Computed values

[ωB97X-D3(BJ)] gaseous Mn(SiH3)(CO)5, name: pentacarbonyl(silyl)manganese: Hirshfeld charge on Mn = -0.09 e, Hirshfeld charge of the silyl group = -0.09 e, lowest Hirshfeld charge on any carbonyl ligand = 0.01 e, most positive carbonyl ligand charge (Hirshfeld) = 0.04 e